* GaAl2As3 (P3m1), ε_biax = +1.5% in the (0001) plane, all other strains zero: SevenNet-0 (machine-learned potential) strain energy 4.947 meV per atom, half-trace of the in-plane stress tensor (compression negative) 2.152 GPa
* Al2NP (P3m1), uniaxially strained by -2.4% along [1-100]: PW91 strain energy 3.921 meV per atom, σ (uniaxial, tension positive) -3.342 GPa